{"compound": "ordered In0.5Al0.5P", "space_group": "No. 115", "system": "O_i defect", "method": "hybrid DFT (HSE06)", "O–P nearest-neighbour bond length for charge 0 [Å]": 1.60, "O–Al nearest-neighbour bond length for charge -2 [Å]": 1.83}